According to LAK on r2SCAN geometries, an O atom (bonded to 4 In at 2.09 to 2.32 Å) in InGaZnO$_4$ in the amorphous state (defect-free, melt-quenched sample 3) (remark: such values missed their lab check; a learned potential made the glass) has a quadrupole coupling C_Q of ¹⁷O of 3.60 MHz.
According to HSE06 on r2SCAN geometries, an O atom (bonded to 2 Ga and 1 Zn; 2.87 Å from the defect) at an O vacancy (charge +2; the missing O was bonded to 2 In and 1 Ga; nearest metals Ga at 2.0 Å, In at 2.0 Å, In at 2.9 Å, In at 3.4 Å and Ga at 3.5 Å) in amorphous 1:2:1 indium-gallium-zinc oxide (remark: such values missed their lab check; a learned potential made the glass; includes a lasting rearrangement of the glass) has a quadrupole coupling C_Q of ¹⁷O of 5.15 MHz.